DFT results

Calculations on InGa3PBi3 in R3m with DFT-PBEsol yield a density of states within about 0.4 eV of the Fermi energy of 0.164 states/eV per atom.
Calculations on Si<sub>3</sub>CGe<sub>2</sub> in Cm with DFT-r2SCAN yield a density of states within about 0.4 eV of the Fermi energy of 0.083 states/eV per atom.
With GFN1-xTB (tight binding), we obtain for a neutral C vacancy in Ge3Si2C in P3m1 (24-atom cell) a density of states within about 0.4 eV of the Fermi energy of 0.265 states/eV per atom.
Calculations on a W<sub>Mo</sub> (q = 0) center in WMoSi<sub>4</sub> in Cmme (36-atom simulation cell) with DFT-PBEsol yield a density of states within about 0.4 eV of the Fermi energy of 0.123 states/eV per atom.